DFT results

In experiments on InP (F-43m), the thermal conductivity is 0.68 W/(cm K) (300 K, n-type). In experiments on unstrained InP (zincblende, F-43m), the thermal conductivity is 70 W/(m K) (298 K) and the thermal conductivity is 68 W/(m K) (298 K). Within PBEsol, InP (under uniaxial strain of -1.5% in the [111] direction) is found to have a lowest optical phonon frequency at Γ (imaginary shown as negative) of 298.0 cm-1, an average lattice thermal conductivity at 300 K of 60.96 W/(m K), a κ_L (⊥ c, 300 K) of 61.89 W/(m K), a lattice thermal conductivity in the c direction at 300 K of 59.11 W/(m K) and a mean κ_lat of the monoisotopic crystal at T = 300 K of 61.59 W/(m K).